| crystal | space group | method | net magnetic moment [μB per atom] |
|---|---|---|---|
| MnFeO3 | C2/m | r2SCAN+U | 0.00 |